Task: estimate the HSE06 result for Rb₂CmF₆ [No. 189].
Answer: calculated band gap 1.90 eV

Task: estimate the HSE06 result for Eu₂MoO₆Sc [No. 14].
Answer: calculated band gap 0.08 eV